Simulation summary

Compound  Space group  Method  Remark  Result
monoclinic CaSn5Se6 (calcium tin selenide)  C2/m  HSE06+SOC  -  thermoelectric power of the undoped crystal along its lowest-resistivity direction at 300 K 75 uV/K; thermoelectric power of the undoped crystal along its lowest-resistivity direction at 600 K 58 uV/K; thermoelectric power of the undoped crystal along its lowest-resistivity direction at 900 K 52 uV/K; zero-doping Seebeck coefficient at 300 K in the second most conductive principal direction 73 uV/K; zero-doping Seebeck coefficient at 600 K in the second most conductive principal direction 29 uV/K; zero-doping Seebeck coefficient at 900 K in the second most conductive principal direction 10 uV/K
CdSnGeAsP  P1  r2SCAN+SOC  The undoped crystal's own electrons and holes change the coefficient by 10 μV/K or more up to 10²⁰ per cm³ at 300 K, up to 10²⁰ at 600 K and up to 10²⁰ at 900 K, and the second set's often at heavier doping and lower temperature too. Those values, of which some even have their sign reversed, hang on the overlap, and on giving electrons and holes the same relaxation time. r2SCAN can close a real gap. HSE06 gives these bands a gap of 0.04 eV  intrinsic S at 300 K -23 uV/K; intrinsic S at 600 K -38 uV/K; intrinsic S at 900 K -36 uV/K
monoclinic SnTeSe4  P2/m  HSE06+SOC  -  Seebeck coefficient S of the undoped material at 300 K along the principal axis of lowest conductivity -81 uV/K; Seebeck coefficient S of the undoped material at 600 K along the principal axis of lowest conductivity -13 uV/K; Seebeck coefficient S of the undoped material at 900 K along the principal axis of lowest conductivity -14 uV/K
monoclinic MgCd2Te3 (magnesium cadmium telluride)  Cc  r2SCAN+SOC  -  thermoelectric power of the undoped crystal along its lowest-resistivity direction at 900 K -567 uV/K; zero-doping Seebeck coefficient at 900 K in the second most conductive principal direction -558 uV/K; Seebeck coefficient S of the undoped material at 900 K along the principal axis of lowest conductivity -570 uV/K
δ′-NbN  P63/mmc  HSE06+SOC  -  intrinsic Seebeck coefficient along the a axis at 300 K 4 uV/K; intrinsic Seebeck coefficient along the a axis at 600 K 8 uV/K; intrinsic Seebeck coefficient along the a axis at 900 K 11 uV/K; intrinsic S_cc(300 K) 11 uV/K; intrinsic S_cc(600 K) 22 uV/K; intrinsic S_cc(900 K) 33 uV/K
monoclinic BaCuN (barium copper nitride)  C2/c  r2SCAN+SOC  The undoped crystal's own electrons and holes change the coefficient by 10 μV/K or more up to 10²⁰ per cm³ at 300 K, up to 10²⁰ at 600 K and up to 10²¹ at 900 K, and the second set's often at heavier doping and lower temperature too. Those values, of which some even have their sign reversed, hang on the gap, and on giving electrons and holes the same relaxation time. r2SCAN can close a real gap. HSE06 gives these bands a gap of 0.55 eV  intrinsic S at 300 K -44 uV/K; intrinsic S at 600 K -63 uV/K; intrinsic S at 900 K -76 uV/K
monoclinic Ca4Ni3C5 (calcium nickel carbide)  C2/m  r2SCAN+SOC  The undoped crystal's own electrons and holes change the coefficient by 10 μV/K or more up to 10²¹ per cm³ at 300 K, up to 10²¹ at 600 K and up to 10²¹ at 900 K, and the second set's often at heavier doping and lower temperature too. Those values, of which some even have their sign reversed, hang on the overlap, and on giving electrons and holes the same relaxation time. r2SCAN can close a real gap. HSE06 gives these bands no gap  thermoelectric power of the undoped crystal along its lowest-resistivity direction at 300 K -27 uV/K; thermoelectric power of the undoped crystal along its lowest-resistivity direction at 600 K -51 uV/K; thermoelectric power of the undoped crystal along its lowest-resistivity direction at 900 K -70 uV/K; zero-doping Seebeck coefficient at 300 K in the second most conductive principal direction 50 uV/K; zero-doping Seebeck coefficient at 600 K in the second most conductive principal direction 75 uV/K; zero-doping Seebeck coefficient at 900 K in the second most conductive principal direction 84 uV/K
tetragonal MgCd3Te4 (magnesium cadmium telluride)  I-42m  r2SCAN+SOC  -  intrinsic S at 900 K -514 uV/K
cubic Cd7ZnTe8 (cadmium zinc telluride)  F-43m  HSE06+SOC  -  intrinsic S at 900 K -478 uV/K
monoclinic Ca4Te2SeS  P2/m  r2SCAN+SOC  -  thermoelectric power of the undoped crystal along its lowest-resistivity direction at 900 K -127 uV/K; zero-doping Seebeck coefficient at 900 K in the second most conductive principal direction -164 uV/K; Seebeck coefficient S of the undoped material at 900 K along the principal axis of lowest conductivity -639 uV/K
AuCdSb  F-43m  r2SCAN+SOC  The undoped crystal's own electrons and holes change the coefficient by 10 μV/K or more up to 10²¹ per cm³ at 300 K, up to 10²¹ at 600 K and up to 10²¹ at 900 K, and the second set's often at heavier doping and lower temperature too. Those values hang on the overlap, and on giving electrons and holes the same relaxation time. r2SCAN can close a real gap. HSE06 gives these bands no gap  intrinsic S at 300 K 2 uV/K; intrinsic S at 600 K 2 uV/K; intrinsic S at 900 K 2 uV/K
In2HfS3  P21/m  r2SCAN+SOC  The undoped crystal's own electrons and holes change the coefficient by 10 μV/K or more up to 10¹⁹ per cm³ at 300 K, up to 10²⁰ at 600 K and up to 10²⁰ at 900 K, and the second set's often at heavier doping and lower temperature too. Those values, of which some even have their sign reversed, hang on the gap, and on giving electrons and holes the same relaxation time. r2SCAN usually makes a gap too narrow. HSE06 gives these bands a gap of 0.11 eV  intrinsic S at 300 K -4 uV/K; intrinsic S at 600 K -23 uV/K; intrinsic S at 900 K -34 uV/K